First-principles data

adsorbed Co monomer on Ru(0001) with a quarter monolayer of Co alloyed into the top layer by PBEsol (remark: the added element's arrangement is assumed) -> distance to the nearest Ru atom (at the easiest hop's saddle) 2.26 Å, height above the clean surface's outermost atom (at the easiest hop's saddle) 1.71 Å, Bader charge (at the easiest hop's saddle) 0.11 e, magnitude of its Hirshfeld spin moment (at the easiest hop's saddle) 1.85 μB